HfCu (space group P4/nmm) by r2SCAN+rVV10 → heat of formation -0.16 eV atom⁻¹